First-principles data

When a surface Ti atom (bonded to 5 N, and to O of the adsorbate; 0.1 Å below the adsorbate-free surface's top heavy atom; one of 2 alike) beside intact adsorbed tBuCOOH on pristine TiN(100) (0.86 nm⁻² coverage) is calculated with RPBE ΔSCF on r2SCAN+rVV10 geometries (remark: its lab check passed, but had no case like this; at best metastable, as a reacted form is lower), the Ti 2p3/2 binding energy shift relative to the substrate peak is 0.07 eV.
When SiF3 adsorbed on Mo(321) is calculated with optB88-vdW//rev-vdW-DF2 (remark: the same calculation in rev-vdW-DF2 missed its lab check), the ΔE_form with HF, SiH4 and H2 gases as the energy reference is -5.44 eV.
When an In atom (bonded to 5 O; to 6 O without the defect; 3.45 Å from the defect) at an O vacancy holding one H (charge +1; as H on metal; the missing O was bonded to 1 In, 1 Ga and 1 Zn; nearest metals Zn at 1.8 Å, Ga at 2.0 Å, In at 2.7 Å, Zn at 3.3 Å and Zn at 3.4 Å) in amorphous 5:1:6 indium-gallium-zinc oxide is calculated with r2SCAN meta-GGA (remark: such values missed their lab check, which had only other elements; a learned potential made the glass), the ¹¹⁵In NMR quadrupolar coupling parameter C_Q is -210 MHz and the EFG asymmetry parameter η is 0.86.
We ran r2SCAN + T-matrix and Boltzmann transport on Fe_Si in 3C-SiC (neutral charge state, defect density 1×10²⁰ cm⁻³) (remark: this method missed its lab check) and found that its average inverse relaxation time for phonon-defect scattering at 2 THz (mass term only) is 0.070 ns⁻¹, its average inverse relaxation time for phonon-defect scattering at 3 THz (mass term only) is 0.42 ns⁻¹, its average inverse relaxation time for phonon-defect scattering at 4 THz (mass term only) is 1.7 ns⁻¹, its average inverse relaxation time for phonon-defect scattering at 6 THz (mass term only) is 21 ns⁻¹, its average inverse relaxation time for phonon-defect scattering at 8 THz (mass term only) is 100 ns⁻¹ and its average inverse relaxation time for phonon-defect scattering at 12 THz (mass term only) is 41 ns⁻¹.
When a surface Ge atom (bonded to 3 Ge, and to O of the adsorbate; 0.7 Å below the adsorbate-free surface's top heavy atom) beside intact adsorbed acetic acid on clean (100) surface of germanium with p(2×2) ordering of buckled dimers (0.78 nm⁻² coverage) is calculated with r2SCAN+rVV10, the smallest bonded Ge–Ge distance is 2.46 Å, the longest Ge–Ge bond length is 2.57 Å and the distance from surface Ge to the bonded O atom of the adsorbate is 2.04 Å.
We ran r2SCAN+rVV10 on one H2O molecule in amorphous ZrO2 (at one cell's lowest site, centred 2.1 Å from the nearest atom of the undisturbed glass, closest contact H to O 1.40 Å, at rest) (remark: a learned potential made the glass; for the intact gas, which may also react with the glass) and found that its harmonic wavenumber ν̃ of the 7th highest guest mode in a rigid glass matrix is 480 1/cm, its harmonic wavenumber ν̃ of the 8th highest guest mode in a rigid glass matrix is 330 1/cm and its harmonic wavenumber ν̃ of the 9th highest guest mode in a rigid glass matrix is 200 1/cm.
When V_O near the a-Y2O3/a-SiO2 interface (0.7 Å into the amorphous Y2O3 from interface 1, total charge +1, reaction: H in the O vacancy → the vacancy + H on a nearby anion) is calculated with HISS (remark: one path at one site in one model; the products have a lower arrangement; not checked against measurements), the barrier height for the reverse reaction is 0.90 eV and the reaction energy, ΔE is 2.05 eV.
We ran ωB97M-V//ωB97X-D3(BJ) on gaseous Si(NHSiMe3) (name: (trimethylsilylamido)silicon) and found that its proportion of Si 3p character in the vertically ionised molecular orbital is 94 % and its √⟨r²⟩ of the orbital emptied upon vertical ionization is 1.8 Å.
When a Si atom (in Br3Si; bonded to 3 Br, and to Ni of the surface) of reacted SiBr4 (split into Br3Si (on Al and Ni) and Br (on Al and Ni)) on pristine NiAl(110) (1.08 nm⁻² coverage) is calculated with PBEsol ΔSCF on r2SCAN+rVV10 geometries (remark: its lab check passed, but had no case like this; other products may be lower), the BE(Si 2p3/2) relative to the Fermi edge with single-line experimental calibration is 101.32 eV.
We ran rev-vdW-DF2//r2SCAN+rVV10 on TiCl4 adsorbate on a clean AlN(10-10) substrate (coverage 1.08 × 10¹⁴ cm⁻², molecular state) (remark: not checked against measurements; partly dissociated, with a bond stretched by over 18%) and found that its E_slab+ads − E_slab − E_ads,free is -4.33 eV.
We ran r2SCAN+rVV10 on the reaction Hf(NMe2)4 → C8H23HfN4* + H* (by C-H scission; Hf(NMe2)4 = tetrakis(dimethylamido)hafnium) at a full inhibitor layer of acetylacetone (enol) (bound by Hacac → C5H7O2* + ½ H2; 2.7 per nm²), less one molecule per cell, on bare W(110) (1.48 nm² cell) (remark: not checked against measurements) and found that its transition-state energy referenced to the reactants at infinite separation is -0.51 eV, its activation barrier relative to the adsorbed state is 0.40 eV, its ΔE‡ shift of the TS level by the inhibitor (inhibited − uninhibited, best site on each) is 3.10 eV and its ΔEr for forming the adsorbed products from the non-interacting reactants is -1.48 eV.
We ran B2GP-PLYP-D3(BJ)//ωB97X-D3(BJ) on the gas-phase dissociative electron attachment e⁻ + GeCl2(PMe3) → GeCl(PMe3)⁻ + Cl (remark: not checked against measurements) and found that its thermochemical threshold at 0 K is 3.46 eV.